DFT results

| formula | symmetry | system | method | remark | result | measured |
|---|---|---|---|---|---|---|
| AuNiAl2 | P3m1, trigonal | - | DFT-PBEsol | - | theoretical density 8.772 g/cm³; mean nearest-neighbor separation 2.536 Å; a-axis length 2.863 Å; cell length c 8.258 Å; avg. 1NN shell distance (Al site) 2.722 Å | - |
| ZrMnNi4Te6 | Pm | - | r2SCAN+rVV10 | doubtful | theoretical density 6.784 g/cm³; mean nearest-neighbor separation 2.552 Å; a-axis length 7.395 Å; b lattice parameter 3.873 Å; cell length c 10.16 Å; lattice angle β of the conventional cell 105.3 degrees | - |
| Ba2Cu4Sn2SeS5Te2 | P1 | - | DFT-PBEsol | - | theoretical density 5.217 g/cm³; mean nearest-neighbor separation 2.452 Å; a-axis length 6.647 Å; b lattice parameter 7.540 Å; cell length c 8.022 Å; avg. 1NN shell distance (Cu site) 2.523 Å | - |
| Ca4Ir2Co2AlGa | C2, monoclinic | - | DFT-PBEsol | - | theoretical density 6.513 g/cm³; mean nearest-neighbor separation 2.645 Å; a-axis length 9.902 Å; b lattice parameter 5.270 Å; cell length c 8.139 Å; lattice angle β of the conventional cell 114.3 degrees | - |
| Sc4CoAg2Ga | R-3m | - | DFT (r2SCAN) | - | theoretical density 5.922 g/cm³; mean nearest-neighbor separation 2.791 Å; a-axis length 4.713 Å; cell length c 22.92 Å; average distance from the Ag site to its 14 nearest neighbors 3.074 Å | - |
| ordered Hf0.6Zr0.4O2 | R-3m, rhombohedral | - | DFT (r2SCAN) | - | theoretical density 9.019 g/cm³; mean nearest-neighbor separation 2.179 Å; a-axis length 3.576 Å; cell length c 43.79 Å; average distance from the Zr site to its 8 nearest neighbors 2.200 Å | - |
| HfZrTi2Pd4Cu4Zn4 | I-42m, tetragonal | - | DFT (r2SCAN) | - | theoretical density 9.182 g/cm³; mean nearest-neighbor separation 2.647 Å; a-axis length 6.143 Å; cell length c 12.53 Å; avg. 1NN shell distance (Zn site) 2.791 Å | - |
| Ni3Si | Pm-3m, cubic | -2% (110) biaxial strain | DFT (r2SCAN) | - | theoretical density 8.351 g/cm³; mean nearest-neighbor separation 2.401 Å; shortest bond length from Si to its first coordination sphere 2.401 Å; longest center-to-vertex distance in the Si coordination polyhedron 2.490 Å; relative change in the (110) interplanar spacing 1.652 % | unstrained Ni3Si (cubic, Pm-3m): density 7.87 g/cm³ (calculated from X-ray lattice constants) |